DFT results

An O atom (bonded to 2 Si at 1.63 to 1.64 Å with an angle of 121°; 2.8 Å from the defect's centre; 2.1 Å into the amorphous SiO2 from the interface) at an O vacancy (charge 0; 2.5 Å into the amorphous SiO2 from the interface) in a stack of SiO2 on Si(110) was studied in PBEsol ΔSCF on HSE06 geometries (remark: atoms' shifts narrowly missed their lab check; one small model of the interface), where its ΔE_B(O 1s) relative to the same atom in the defect-free system equals -0.35 eV, its contribution of initial-state effects to the oxygen 1s XPS shift compared with the same atom without the defect equals -0.08 eV and its final-state contribution to the O 1s core-level shift relative to the same atom without the defect equals -0.27 eV. Within transition-state theory with Eckart tunneling on CCSD(T)//ωB97X-D3(BJ), the gas-phase silylation reaction ZrCl₄ + Si₂H₆ → Zr(SiH₃)Cl₃ + SiH₃Cl (remark: not checked against measurements; its basis overbinds saddles with such heavy atoms, so the barrier is probably too low) is found to have a log10 k_HPL at 100 °C (k in cm³/molecule/s) of -36.2, a log10 k_HPL at 200 °C (k in cm³/molecule/s) of -31.5, a log10 k_HPL at 300 °C (k in cm³/molecule/s) of -28.5 and a log10 k_HPL at 400 °C (k in cm³/molecule/s) of -26.3. Within RPBE//rev-vdW-DF2, CHCHCHCHCH adsorbed on Al/Rh-terminated RhAl(110) (remark: the same calculation in rev-vdW-DF2 missed its lab check) is found to have a ΔE_f [CH₄(g)/H₂(g) reference] of 7.70 eV. a free pair of neutral neon and tellurium atoms (lowest state identified, atoms colliding head-on, vs. initial relative kinetic energy) was studied in scalar-relativistic PBE0 (remark: not checked against measurements), where its r_min(E = 1 eV) equals 2.264 Å, its r_min(E = 3 eV) equals 1.867 Å, its r_min(E = 10 eV) equals 1.496 Å, its r_min(E = 30 eV) equals 1.234 Å, its r_min(E = 100 eV) equals 0.975 Å and its r_min(E = 300 eV) equals 0.738 Å. Within B2GP-PLYP-D3(BJ)//ωB97X-D3(BJ), the gas-phase dissociative electron attachment e⁻ + HfCl4(NCMe) → HfCl3(NCMe) + Cl⁻ (NCMe: acetonitrile) (remark: not checked against measurements) is found to have a reaction threshold energy from thermochemistry at 0 K of 1.27 eV. Within DFT-LDA, a superlattice of alternating rutile TiO₂ and ZrO₂ layers in the (100) orientation (monoclinic Pc, 2:2 cation planes per period, zero-stress geometry, ideal rutile frame) (remark: not checked against measurements) is found to have a lattice parameter along the a axis of 4.679 Å, a lattice parameter b of 4.668 Å, a c lattice parameter of 3.119 Å, a volume per formula unit of 34.07 Å^3 and a maximum deviation from 90° of the angles between lattice vectors of 0.2 degrees. An ordered monolayer of the thiol C12H23F3S (R-SH → RS* + ½ H2, R = 12,12,12-trifluorododecyl) on bare Co(0001) (3.17 molecules per nm², 1 per cell) was studied in rev-vdW-DF2, where its tail gauche bond count equals 0 per cell, its average number of bonds to the surface equals 3 per molecule and its average S–Co bond length (molecule–surface) equals 2.30 Å. the gas-phase oxidative addition Ru(PhEt) + H2 → RuH2(PhEt) (PhEt: ethylbenzene) was studied in PW6B95-D3(BJ)//ωB97X-D3(BJ) (ωB97X-V for some structures) (remark: the same calculation in ωB97M-V missed its lab check on transition metals' reaction enthalpies), where its enthalpy change of the reaction at 298 K equals -126.6 kJ/mol. Within HSE06-D3(BJ)//r2SCAN+rVV10, the reaction SiH2Cl* → SiH2* + Cl* (decomposition of an adsorbed fragment; the group's Cl moves to a surface Si atom that is three or more bonds from its site, and its Si atom bonds to a surface Si atom that is two bonds from its site) at the two atoms of one dimer (Ge-SiH2Cl and Ge-Cl) on Si(001)-(2×1) with no spectator adsorbates around the reaction site (2.36 nm² supercell) (remark: r2SCAN+rVV10 missed its lab check on barriers; a state with two lone dangling bonds may have a lower, spin-polarized form) is found to have an E_a of 0.63 eV and a ΔE‡_rev of 1.22 eV. Si_Al in NiAl(100) (Al termination, depth 2.9 Å) was studied in BEEF-vdW on rescaled rev-vdW-DF2 geometries (remark: the same calculation in rev-vdW-DF2 missed its lab check on pure metals), where its E_segr from a like site at 5.7 Å depth to this site (negative if exothermic) equals 0.12 eV. Within DD-r2SCAN, Rh on Al's site in alpha-Al2O3 in R-3c (net spin 1 μB at charge -1 and 2 μB at charge -2) (remark: such values missed their lab check) is found to have a relaxation energy in charge state -1, from the equilibrium geometry of charge state -2 of 1.69 eV, a Huang–Rhys factor on the q = -1 potential energy surface, starting from the q = -2 structure of 27, an effective mode energy in charge state -1, one-dimensional -1/-2 configuration coordinate of 55 meV, a relaxation energy in charge state -2, from the equilibrium geometry of charge state -1 of 1.76 eV, a Huang–Rhys factor on the q = -2 potential energy surface, starting from the q = -1 structure of 30 and an effective mode energy in charge state -2, one-dimensional -1/-2 configuration coordinate of 51 meV. The reaction O-H* + SiMe3Cl + NMe3 → O-SiMe3* + NMe3·HCl (first ligand exchange) on OH-terminated α-cristobalite SiO₂(101), 4.9 single SiOH/nm² (1.63 nm² supercell) was studied in r2SCAN+rVV10 (remark: the relay never takes the proton), where its ZPE(TS) − ZPE(adsorbed state) equals -0.02 eV and its change in the transition-state energy on including ZPE, versus separated reactants equals -0.01 eV. A surface O atom (bonded to O and 3 Zr; 2.5 Å below the adsorbate-free surface's top heavy atom; O-O 1.48 Å, O-Zr 2.20 to 2.68 Å) beside reacted F2 (split into 2 × F (on Zr)) on clean m-ZrO₂(1̄11) (0.75 nm⁻² coverage) was studied in r2SCAN on r2SCAN+rVV10 geometries (remark: other products may be lower; less sure, as electrons probably drifted into a level that the hole pulls down), where its Bader charge of O with the core hole (hole charge included) equals -0.41 e. Within rev-vdW-DF2, c-CH₂CH₂CH₂CHCH/Rh(111) is found to have a shortest C–Rh bond length between adsorbate and surface of 2.17 Å and a d_max(C-C) within the adsorbate of 1.54 Å. Within RPBE on r2SCAN geometries, Mg on Al's site in TiAl3 in I4/mmm (the lowest of the inequivalent sites) (remark: not checked against measurements) is found to have a heat of solution of magnesium (references: bulk Mg and bulk Al) of 0.96 eV. monoclinic (P21/c) HfO₂ where Gd occupies 3.12% of the cation sites and F occupies 1.56% of the anion sites (no applied stress, one SQS realization with cell contents Hf₃₁GdO₆₃F) was studied in r2SCAN meta-GGA, where its ε_r^S (static, mean) equals 17.6, its lowest principal low-frequency permittivity at constant strain, electronic plus ionic equals 14.6, its middle principal static relative permittivity at fixed strain equals 18.3 and its largest principal low-frequency dielectric constant, clamped (fixed strain) equals 19.9. Within r2SCAN with semicore states, an O atom (bonded to 2 In and 1 Ga at 1.83 to 2.17 Å) in non-crystalline InGaZnO₄ formed by cooling at 270 kelvin per picosecond (undefected host, quenched structure no. 8) (remark: such values missed their lab check; a learned potential made the glass) is found to have a ¹⁷O C_Q of 5.11 MHz. layered hexagonal (held flat) AlN with Er on 8.33% of the cation sites (stress-free, one quasi-random Al44Er4N48 cell) was studied in DFT (PBEsol) (remark: not checked against measurements), where its cell parameter a equals 3.357 Å and its c-axis lattice constant equals 4.232 Å. Within HSE06 on r2SCAN geometries, an In atom (bonded to 6 O; 3.26 Å from the defect) at an O vacancy (charge +2; the missing O was bonded to 2 In and 2 Ga; nearest metals Ga at 2.0 Å, In at 2.4 Å, In at 3.0 Å, Ga at 3.1 Å and In at 3.3 Å) in amorphous In-Ga-O with In:Ga = 1:5 (remark: such values missed their lab check, which had only other elements; a learned potential made the glass; includes a lasting rearrangement of the glass) is found to have a ¹¹⁵In quadrupolar coupling constant C_Q of -368 MHz. Within HSE06-D3//r2SCAN+rVV10, tricarbonyl(2,3-dimethylbutadiene)ruthenium adsorbed on 4H-SiC(0001), with one OH on each top Si atom (non-dissociative adsorption, θ = 1.02 nm⁻²) (remark: not checked against measurements; an idealized termination) is found to have a binding energy to the surface (negative if bound) of -0.63 eV. Within LAK, Y5S7 in C2/m (r2SCAN structure, axes b < c < a) is found to have a resistivity times electron mean free path (same λ for all states, from the directional mean of the conductivity) of 64.2 ×10⁻¹⁶ Ω m². Within RPBE//r2SCAN+rVV10, initially bare cubic TaN(100), after adsorbing 2.6 F per nm² (0.77 nm² cell) (remark: the starting surface has a lower form) is found to have a work function Φ of 4.18 eV and a work-function difference, modified minus unmodified surface of 1.24 eV. The reaction Hf(hfac)4* → Hf vacancy + Hf(hfac)4(g) at a top Hf atom (originally bonded to 6 F) on amorphous HfOF₂ (a-HfOF₂) (1.39 nm² supercell) was studied in RPBE//r2SCAN+rVV10 (remark: not checked against measurements; a state may be metastable; crowded by its periodic images; one site of one small amorphous model), where its energy cost of releasing the etch product from the surface into the gas phase equals -2.62 eV. Within B2GP-PLYP-D3(BJ)//ωB97X-D3(BJ), the gas-phase dissociative electron attachment e⁻ + PhCN → Ph⁻ + CN (parent molecule: benzonitrile) (remark: not checked against measurements) is found to have a reaction threshold energy from thermochemistry at 0 K of 4.91 eV. Ru_Al at the Σ5 (310)[001] STGB in L1₂ Al₃Sc (solute on the Al site 1.2 Å away from the interface plane, boundary area of 1.06 nm² per solute atom) was studied in r2SCAN meta-GGA (remark: not checked against measurements), where its energy of the segregated solute minus that of the solute on a substitutional site in bulk Al₃Sc equals -0.57 eV. Within r2SCAN meta-GGA, the H interstitial paired with an O-site vacancy in m-HfO₂ (charge +1, at a 3-fold site of O, C1 symmetry, local vibrational mode: the 2nd highest of 2) (remark: the H fills the vacancy) is found to have a fraction of the mode's kinetic energy localized on the defect's H atom of 0.96. the gas-phase ion-pair formation e⁻ + InMe(OH) → InMe⁺ + OH⁻ + e⁻ was studied in CCSD(T)//ωB97X-D3(BJ) (remark: not checked against measurements), where its reaction threshold energy from thermochemistry at 0 K equals 8.07 eV. The reaction Si-C + H2O → Si-OH + H-C of one molecule with one Si-C bond in H-containing amorphous SiBCN (8 at.% H, simulated as Si₂₈B₂₄N₅₄C₈H₁₀) (mean of representative bonds, n = 3) was studied in rev-vdW-DF2 on r2SCAN+rVV10 geometries (remark: barely checked against measurements; the glass is a bond-switching model; this glass's gap and easiest reactions may be those of defects; probably about 0.2 eV too low, to judge by coupled cluster on molecules; many such bonds gave no path; at some sites the attacked bond doesn't fully break), where its transition-state energy relative to the gas-phase molecule and pristine glass equals 2.81 eV and its energy barrier relative to the most stable pre-reaction complex at the bond equals 1.82 eV. Within DFT (PBEsol), Ru on Ni's site in Ni in Fm-3m is found to have a solute local moment of 0.8 μ_B and a ΔM_tot (defective minus pristine cell) of 0.5 μ_B. Within PBEsol + transition-state theory with r2SCAN vibrations, Ni5Al3 in Cmmm (0.2 at.% excess Ni, with the a axis shorter than b) (remark: the same calculation in r2SCAN missed its lab check on diffusion in compounds; a lower path may exist) is found to have an E_a(Al, ∥ c, 300 °C) for net transport, non-tracer of 2.61 eV, a log₁₀ of the c-axis Al diffusivity for net mass transport (not the tracer diffusivity) in cm²/s at 100 °C of -37.5, a log₁₀ of the c-axis Al diffusivity for net mass transport (not the tracer diffusivity) in cm²/s at 300 °C of -25.2 and a log₁₀ of the c-axis Al diffusivity for net mass transport (not the tracer diffusivity) in cm²/s at 400 °C of -21.8. the short-circuited Ir(111)/Pca2_1-ZrO₂(001)/Ir(111) heterostructure (8 cation planes thick, fcc Ir strained to fit the film, abrupt single-domain model, polarization counted from cubic fluorite, at the interface that the polarization points toward) was studied in r2SCAN+rVV10 (remark: not checked against measurements; the electrode is strained by up to 6.2%), where its distance along the interface normal from the film's last cations to the 1st electrode layer equals 2.53 Å, its buckling Δz of the first electrode plane equals 0.28 Å, its areal Bader charge density of the nearer half of the electrode equals -1.90 e/nm², its ⟨q_Bader⟩ of the film's outermost O atoms equals -1.21 e and its max. height of film O above the film's terminating cation layer equals 0.41 Å. Within transition-state theory on optB88-vdW//r2SCAN+rVV10, the reaction Mo(CO)6 → Mo(CO)5* + CO* at a full inhibitor layer of trichloro(propyl)silane (bound by Si(nPr)Cl3 → SiC3H7* + 3 Cl*; 1.3 per nm²) on clean W(110) (1.48 nm² supercell, gas pressure 10 Pa) (remark: not checked against measurements; an unconfirmed saddle; the inhibitors move aside, over an unknown barrier; with estimated vibrations) is found to have an Arrhenius activation energy of the reaction from the adsorbed state at 250 °C of 0.34 eV, a log10 of the first-order rate constant for reaction of the adsorbed species, in s⁻¹, at 250 °C of 9.8, a log10 of the reverse rate constant in s⁻¹ at 250 °C of 7.7 and a log10 of the site-normalized forward reaction rate in s⁻¹ at 250 °C, treating the reaction as irreversible of 4.2.